First-principles data

r2SCAN predicts that Ni$_{2}$Co$_{2}$MgY (Imm2) has a bulk modulus of 122 GPa.

r2SCAN gives Al$_{4}$Au$_{4}$Ba (I4/m) a shear modulus of 39 GPa and a Young's modulus of 102 GPa.

r2SCAN gives MnLaN$_{2}$ (Pmmn) a net magnetic moment of 0.00 μB per atom.

G0W0 from r²SCAN gives CrLiGe$_{2}$O$_{6}$ (C2/c) (start: r²SCAN) a band gap by G0W0 from r2SCAN of 4.49 eV, a least direct gap within one spin by G0W0 from r2SCAN of 4.58 eV, a splitting of the conduction edge between the spins by G0W0 from r2SCAN of 0.19 eV and a splitting of the valence edge between the spins by G0W0 from r2SCAN of 1.86 eV.

Boltzmann equation in r²SCAN, with Ac's mass set to 164.9 gives NpAc$_{6}$O$_{12}$ (R$\bar{3}$) (temperature: 300, grain: 50, mass of: Ac, mass: 164.9) (remark: without scattering by spins) a lattice thermal conductivity along b at 300 K by the Boltzmann equation in r2SCAN, with one element's mass changed of 4.25 W/(m K), a lattice thermal conductivity along c at 300 K by the Boltzmann equation in r2SCAN, with one element's mass changed of 4.95 W/(m K) and a mean lattice thermal conductivity in grains of 50 nm at 300 K by the Boltzmann equation in r2SCAN, with one element's mass changed of 2.37 W/(m K).

MPB, on r²SCAN with the gap of HSE06 predicts that chalcopyrite AlAgTe$_{2}$ has a least pitch of two waveguides at 1550 nm of 1394 nm.

evGW0 gives Al$_{2}$CS (R$\bar{3}$m) a calculated band gap of 4.05 eV.

r²SCAN+rVV10 predicts that CdCa$_{3}$O$_{4}$ (Cmmm) has a density of 4.59 g/cm³, an energy above competing phases of 1 meV/atom and a cohesive energy of 5.22 eV/atom.

HSE06 predicts that HoNaSe$_{2}$ (R$\bar{3}$m) (remark: 4f levels left out) has a calculated band gap of 2.68 eV.

r²SCAN+U with independent particles and r²SCAN+U's gap gives popovite (Cu$_{5}$O$_{10}$As$_{2}$) (gap: own, wavelength: 589, thickness: 30) a spread of the onset of absorption between polarisations of 0.12 eV, an absorption coefficient at 589 nm of 1.01 per μm, a limiting solar efficiency of a film 30 nm thick of 7.8 % and an electronic permittivity by independent particles of 4.44.

r²SCAN+DMFT at 600 K with a fixed double counting gives Ga$_{3}$Fe$_{2}$Mn (Cmmm) a resistivity's change with a tenth of the assumed scattering rate of 5 %, a paramagnet's power factor at 600 K by DMFT of 0.0 μW/(cm K²) and a paramagnet's electronic thermal conductivity at 600 K by DMFT of 8.9 W/(m K).

HSE06 predicts that ordered Mg$_{2}$Ge$_{0.5}$Si$_{0.5}$ (R$\bar{3}$m) has a calculated least direct gap of 1.32 eV.

TASK predicts that AlAg$_{2}$BS$_{4}$ (I$\bar{4}$) has a calculated excess of the least direct gap over the band gap in TASK of 0.17 eV.

Boltzmann equation in r²SCAN+U predicts that PbFeO$_{4}$B (Pnma) has a share of the lattice thermal conductivity that is tunnelling between modes at 300 K by the Boltzmann equation in r2SCAN+U of 11.25 % and a mean width of the phonons, as a share of their frequency, in r2SCAN+U at 300 K of 2.7 %.

r2SCAN gives Ga$_{4}$In$_{2}$O$_{9}$ (C2/m) (temperature: 300) a lattice thermal conductivity in its best direction at 300 K by the Boltzmann equation in r2SCAN of 14.86 W/(m K), a mean lattice thermal conductivity with one isotope of each element at 300 K by the Boltzmann equation in r2SCAN of 11.75 W/(m K), a share of the heat-carrying phonons' scattering that is by four-phonon collisions at 300 K by the Boltzmann equation in r2SCAN of 4.5 %, a free path beyond which half of the heat is carried at 300 K by the Boltzmann equation in r2SCAN of 104.0 nm, a lattice thermal conductivity along a at 300 K by the Boltzmann equation in r2SCAN of 9.08 W/(m K) and a lattice thermal conductivity along b at 300 K by the Boltzmann equation in r2SCAN of 14.86 W/(m K).

r²SCAN+rVV10 gives ordered ZnTe$_{0.2}$Se$_{0.8}$ (P3m1) a shear modulus of 28 GPa and a Young's modulus of 73 GPa.

r2SCAN gives Mg6Pt (Cmcm) a net magnetic moment of 0.00 μB per atom.

r²SCAN, harmonic predicts that ZrSrGeO$_{5}$ (C2/c) (element: Sr) has a root-mean-square displacement of Sr along one axis at 298 K by r2SCAN of 0.122 Å.

r2SCAN predicts that HfSeI (P4$_{2}$/mmc) has a ratio of the second-greatest to the greatest of the three principal plasma energies of 0.23, a share of sunlight that a flat surface absorbs of 65 %, a transmittance of daylight through a film 10 nm thick of 60 %, a plasmonic quality −ε1/ε2 at 633 nm of 0.00, a reflectance at 633 nm of 26 % and a contrast of the reflectance between polarisations at 633 nm of 4 points.

Meep, on r²SCAN gives Ni$_{2}$B (I4/mcm) a wire-grid extinction ratio at 365 nm of 23.7 dB and a wire-grid transmittance at 365 nm of 65 %.

r2SCAN predicts that wurtzite-derived Mg2SbN3 (Cmc21) has a lattice thermal conductivity in its best direction at 300 K by the Boltzmann equation in r2SCAN of 47.82 W/(m K) and a rise in the lattice thermal conductivity in r2SCAN at 300 K with one isotope of each element of 3.6 %.

r2SCAN predicts that chalcopyrite MgSiAs$_{2}$ has a lattice thermal conductivity along a at 300 K by the Boltzmann equation in r2SCAN of 21.08 W/(m K), a lattice thermal conductivity along b at 300 K by the Boltzmann equation in r2SCAN of 21.08 W/(m K), a lattice thermal conductivity along c at 300 K by the Boltzmann equation in r2SCAN of 21.49 W/(m K), a free path beyond which half of the heat is carried at 300 K by the Boltzmann equation in r2SCAN of 231.9 nm, a mean lattice thermal conductivity with one isotope of each element at 300 K by the Boltzmann equation in r2SCAN of 21.46 W/(m K) and a share of the heat-carrying phonons' scattering that is by four-phonon collisions at 300 K by the Boltzmann equation in r2SCAN of 10.0 %.

r2SCAN gives OsAc$_{6}$O$_{12}$ (R$\bar{3}$) a density of 8.66 g/cm³, an energy above competing phases of 9 meV/atom and a cohesive energy of 6.45 eV/atom.

r2SCAN gives PuPd8 (I4/mmm) (remark: the magnetic order is undecided) a largest atomic moment of 4.09 μB, a magnetisation of 0.00 T, a size of the spin polarisation at Fermi level of 0.00 % and a lead of parallel spins over the best other order of -1 meV per magnetic atom.

r2SCAN predicts that Mg$_{5}$Y$_{4}$Sr (P4/mmm) (remark: the magnetic order is undecided) has a net magnetic moment of 0.03 μB per atom.

r²SCAN+D4 predicts that AlGeSe$_{3}$ (P$\bar{3}$1m) has a lowest optical vibration at Γ of 86 cm⁻¹, a highest vibration at Γ, with the longitudinal shift of 355 cm⁻¹ and a static permittivity across the layers of 5.18.

r2SCAN gives KP$_{5}$ (Pnma) a volume of 22.9 Å³ per atom.

r²SCAN+DMFT at 600 K with a fixed double counting, paramagnetic, with an assumed rate for phonons predicts that Be$_{3}$Co$_{4}$V (R$\bar{3}$m) (double counting: fixed, bands: r2scan, kelvin: 600) (remark: with mostly assumed scattering) has a resistivity at 600 K by DMFT of 58.4 μΩ cm and a paramagnet's Seebeck coefficient at 600 K by DMFT of 9 μV/K.

r²SCAN+rVV10 predicts that CdI2-type HfTe$_{2}$ has a width of the hyperbolic range of photon energy of 0.00 eV, a chroma C* of 27, a lightness L* of 73, a redness a* of 0.00, a yellowness b* of 27 and a share of sunlight that a flat surface absorbs of 57 %.

r²SCANh gives hexagonal GaErO$_{3}$ a density of 7.96 g/cm³ and an energy above competing phases of 25 meV/atom.

HSE06 predicts that GaInTe (Imma) has a formation energy of -0.21 eV per atom.

PBEsol gives ZnAlSbTe (R3m) a density of 4.96 g/cm³ and an energy above competing phases of 8 meV/atom.